Calculated properties

| Compound | Space group | Case | Functional | Remark | Result | observed |
|---|---|---|---|---|---|---|
| C2FSc3 | P-3m1, No. 164 | V(F)^{0}, 24 atoms per supercell, pure elements as reference | SevenNet-0 (machine-learned potential) | - | formation energy 5.39 eV | - |
| Ir3Pt | Cmmm | Au substituting for Pt, 1 in 8 | vdW-DF-cx | doubtful: it includes the strain energy of another functional's geometry | substitution energy E_sub 1.12 eV | - |
| wurtzite CdS | P63mc | Mn substituting for Cd, 12.5% Mn | DFT-LDA | - | theoretical width of the largest electronic gap close to E_F 0.533 eV; theoretical HOMO-LUMO gap 0.533 eV | undoped CdS (greenockite, P63mc): band gap 2.4 eV |
| ordered Mg0.25Zn0.75O | P3m1, No. 156 | (11-20) slab, d_slab = 4.9 Å | GGA-PBEsol | - | ionization energy 5.84 eV | - |
| InSbTe3 | R3m, No. 160 | 2D sheet, N = 2 layers | optB88-vdW | doubtful | E_vac − E_CBM 4.67 eV | - |
| AgAl2Cu | Pmmm, No. 47 | V(Al)^{0}, 32 atoms per supercell, pure elements as reference | PBE+D3(BJ) | doubtful: it includes the strain energy of another functional's geometry | formation energy 0.42 eV | - |
| Al2GaInO6 | P1, No. 1 | V(O)^{0} (next to 2 Ga and 1 In), 30-atom host supercell | r²SCAN | - | average outward displacement of the defect's nearest neighbors -0.125 Å; maximum displacement of a host atom from its unrelaxed position 0.533 Å | - |
| ordered In0.5Ga0.5Te | P63mc, No. 186 | 2D sheet, N = 2 layers | PBE+D3(BJ) | doubtful | ionization energy 4.89 eV | - |
| FeMnNi | P3m1, No. 156 | (11-20) slab, d_slab = 3.7 Å | GGA-PBEsol | doubtful | specific surface energy 3.23 J/m^2 | - |
| ordered Ga0.75Al0.25N | Pm, No. 6 | - | BLYP | - | theoretical band gap 2.53 eV | Ga0.75Al0.25N (alloy, amorphous): optical gap 4.1 eV (film, from transmission cutoff near 300 nm, UV-visible transmission) |
| bcc Fe | Im-3m | (110) surface, 10.0 Å film | GGA-PBEsol | - | net magnetization 2.40 Bohr magnetons per atom | - |
| AlLi5O4 | Pmmn, No. 59 | (010) slab, d_slab = 6.4 Å | rigid-ion Morse (force field) | - | specific surface energy 1.02 J/m^2 | - |
| HfSSe | P3m1, No. 156 | - | PBE0@PBE | - | theoretical width of the largest electronic gap close to E_F 1.982 eV; theoretical HOMO-LUMO gap 1.982 eV | - |
| AlGa2InSb4 | Ima2, No. 46 | - | PET-MAD-S 1.6 (machine-learned potential) | - | longitudinal acoustic velocity (polycrystalline average) 3.903 km s⁻¹; S-wave velocity of the polycrystalline material 2.176 km s⁻¹; Θ_D (elastic) 230.8 K | - |
| AlAs | - | thin (110)-oriented layer, thickness t ≈ 14 Å | GGA-PBE | - | ionization energy 5.20 eV | - |
| GeSeS | I212121 | - | PET-OMat-S (machine-learned potential) | - | bulk modulus B_0 16 GPa | - |